When a surface Ti atom (bonded to H and 5 N; 0.1 Å above the adsorbate-free surface's top heavy atom) beside reacted EtCOOH (split into C3H5O2 (on Ti) and H (on Ti)) on bare, unpassivated (100) TiN (coverage = 0.86/nm2) is calculated with PBEsol ΔSCF on r2SCAN+rVV10 geometries (remark: its lab check passed, but had no case like this; other products may be lower), the ΔBE(Ti 2p3/2) vs. the substrate peak is 0.14 eV.